Calculated properties

MACE-MPA-0 (machine-learned potential) gives FeNiPt2 (#47) a GH of 87.95 GPa, a Hill Young's modulus EH of 232.1 GPa, a Poisson's ratio (Voigt–Reuss–Hill average) of 0.320, a longitudinal wave velocity of the polycrystalline aggregate of 4.664 km s⁻¹, a polycrystalline shear wave velocity of 2.402 km s⁻¹ and an elastic Debye temperature θD of 334.3 K.
DFT (PBE) gives the neutral C vacancy (V(C)) (site 2 of 3) in C6Si5Sn (#157) (36-site supercell) an average nearest-neighbor outward relaxation at the defect site of -0.044 angstrom and a maximum change in position of a host atom of 0.152 angstrom.
SevenNet-0 (machine-learned potential) predicts that IrPtSi2 (#11) has a lowest zone-centre optic mode frequency (negative when imaginary) of 29.25 cm⁻¹.
DFT (PBE) predicts that Zr substituting for Hf (next to 2 C and 4 N) in Hf3C2N (I4/mmm) (1 in 15) (remark: doubtful: it includes the strain energy of another functional's geometry) has a substitution energy E_sub of 0.08 eV.
PBE0@PBE predicts that the (10-11) surface of brizziite (sodium metaantimonate) (18.0 Å slab) has a computed minimum direct energy gap of 4.207 eV. When bulk NaSbO3 (ilmenite, R-3) is measured, the band gap is 3.6 eV.
DFT-LDA predicts that MoReS8Ta2 (#8) (remark: doubtful) has a density of states within about 0.4 eV of the Fermi energy of 0.240 states/eV per atom.
DFT (PBE) predicts that CuNiSeS (P3m1) has a density of states within about 0.4 eV of the Fermi energy of 0.533 states/eV per atom.
rev-vdW-DF2 gives the neutral Te vacancy (V(Te)) (next to 2 Hf and 1 Ti) in a sheet of ordered Hf0.5Ti0.5Te2 (36-site supercell) an electron work function of 4.79 eV.
HSE06@PBE predicts that a free-standing 2D crystal of tungstenite (tungsten(IV) sulfide) (#194) (number of layers: 4) has a computed electronic band gap of 1.64 eV. As measured, WS2 (P63/mmc) has an optical gap of 2.1 eV (monolayer).
DFT (PBEsol) predicts that a ReW4(0001) slab (#166) (9.1 Å slab) has a mean nearest-neighbour distance of 2.567 angstrom, a separation of the film's two opposite outermost atomic planes of 7.657 angstrom and a minimum atomic pair distance r_min of 2.485 angstrom.
r²SCAN+D3(BJ) gives a free-standing 2D crystal of BiTeI (bismuth tellurium iodide) (#156) (number of layers: 3) a cleaving energy of 0.27 J/m2.
r2SCAN meta-GGA predicts that the (110) surface of NiIn4 (Ccce) (10.9 Å film) has an electron work function of 4.00 eV.
DFT-LDA gives HfWTi2O8 (Pm) a density of states within about 0.4 eV of the Fermi energy of 0.140 states/eV per atom.
r2SCAN meta-GGA gives neutral Cu in an interstitial position (Cu(i)) in Cl6Cs2GeHg (#38) (vs. pure elements, 30 atoms/cell) (remark: doubtful: it includes the strain energy of another functional's geometry) an E_f of 1.94 eV.
DFT (PBEsol) predicts that a neutral S vacancy (site 6 of 8) in HgZn3S4 (P3m1) (48-atom cell, from the pure elements) has an E_f of 3.70 eV.
rSCAN gives ordered Na0.5Li1.5S3 (#8) (remark: doubtful: it includes the strain energy of another functional's geometry) an energy of mixing ΔE_mix (reference states: Na2S3 and Li2S3, both in space group Cmc21) of 3.934 meV atom⁻¹.